Computed values

[r²SCAN + SOC] SnS2 (space group Fd-3m): undoped conductivity over relaxation time (900 K) = 0.0024 ×10¹⁸ per Ω m s